{"compound": "Eu₆TeO₁₂", "space_group": "R3̄", "method": "HSE06", "computed VBM–CBM gap [eV]": 3.21}
{"compound": "MnScInBr₆", "space_group": "P312", "method": "r²SCAN+U+rVV10", "heat of formation [eV per atom]": -1.42}